r2SCAN meta-GGA run on N16 Ti1 Y7 Zr8 (space group P-1), nonmagnetic calculation finished: calculated energy band gap = 0.00 eV
r²SCAN0 run on Ca16 La1 O48 Zr15 (space group P-1) finished: theoretical density = 4.68 g/cm³, formation energy with respect to competing phases = 40 meV/atom
HSEsol run on Ag2 Be1 Si1 Te4 (space group I-4) finished: calculated direct gap E_g^dir = 1.88 eV, bandgap calculated with spin–orbit coupling (SOC) = 1.51 eV, theoretical density = 5.84 g/cm³, formation energy with respect to competing phases = -13 meV/atom
HSE06 hybrid DFT run on Al2 Ba6 O10 (space group I4/m) finished: calculated energy band gap = 3.81 eV
r2SCAN meta-GGA run on O6 Sn1 Ti2 (space group P42/mnm), element: O finished: surface oxygen vacancy formation energy = 1.73 eV
r2SCAN meta-GGA run on HfNiSi (space group Pnma), (112) surface, no spin finished: γ_surf = 2.31 J m-2
r2SCAN meta-GGA run on Ag2 Cd1 Ge1 Se3 Te1(010) slab (space group Cm) (remark: on (010), next to Ag, Cd and Se) finished: dissociative chemisorption energy of H2 with fragments on neighbouring sites at the r²SCAN level = 0.16 eV
DFT (PBEsol) run on Hf2TaC2 (space group C2/c) finished: average volume per atom = 14.0 Å³/atom
r2SCAN meta-GGA run on SrGe4O9 (space group P321) finished: theoretical density = 4.87 g/cm³, cohesive energy of the solid = 5.14 eV/atom
r2SCAN meta-GGA run on Hf3SiC (space group Cmcm), dilute Co solute finished: enthalpy of dissolution per Co atom = 0.64 eV, dissolution energy of cobalt at saturation = 1.20 eV, ΔV per Co atom = -0.4 Å3
r2SCAN meta-GGA run on Ag2 Al1 Sr2 (space group Fdd2) finished: net magnetization = 0.00 μB/atom
DD-RSH-CAM with spin-orbit coupling run on Ba1 Cu2 O2 (space group I41/amd) finished: calculated excess of the smallest direct bandgap over the fundamental bandgap at the DD-RSH-CAM level = 0.00 eV